Simulation summary

Compound  Functional  Result
surface reaction CH2C(C)C(C)CHO* + O* ⟶ CH2C(C)C(C)CO* + OH* on the Ru(0001) slab  rev-vdW-DF2  C–H distance in the transition state, breaking bond 1.52 Å; H-O bond length in the transition state (forming bond) 1.14 Å; absolute value of the transition-state imaginary frequency, frozen slab 1037 cm-1; Q_ads^TS (Bader, net) -2.07 e; ZPVE correction to the forward barrier height -0.16 eV
surface reaction CH3NCH2_ads → CH3NCH_ads + H_ads on single-crystal Ir(111)  rev-vdW-DF2  C–H distance in the transition state, breaking bond 1.20 Å; absolute value of the transition-state imaginary frequency, frozen slab 111 cm-1; Q_ads^TS (Bader, net) -0.17 e; ZPVE correction to the forward barrier height -0.12 eV
H loss from cyclo[C(CHCH2)CHCHCHCHCH]* to the surface, giving cyclo[C(CHCH)CHCHCHCHCH]* + H*, on Mo(111)  rev-vdW-DF2  C–H distance in the transition state, breaking bond 1.59 Å; absolute value of the transition-state imaginary frequency, frozen slab 799 cm-1; Q_ads^TS (Bader, net) -1.73 e; ZPVE correction to the forward barrier height -0.14 eV
surface reaction Rh(CH2CHCH2)(CO)2_ads → Rh(CH2CHCH)(CO)2_ads + H_ads on single-crystal Rh(111)  rev-vdW-DF2  C–H distance in the transition state, breaking bond 1.56 Å; absolute value of the transition-state imaginary frequency, frozen slab 782 cm-1; Q_ads^TS (Bader, net) -0.53 e; ZPVE correction to the forward barrier height -0.21 eV